(10-10) surface of AlN with one OH bonded to each surface Al and one H bonded to each surface N, recoil ejection of Al from the surface, kick along the outward normal to the Al atom, which has 4 Al-N bonds to the surface and lies 3.09 Å below the highest atom, 0.93 nm² cell at 0 K, one trajectory after a recoil of 24.74 eV | r2SCAN molecular dynamics | magnetisation integrated within the Al's atomic spheres at t = 97.39 fs: 0.08 μ_B | magnetisation integrated within the Al's atomic spheres at t = 113.34 fs: 0.07 μ_B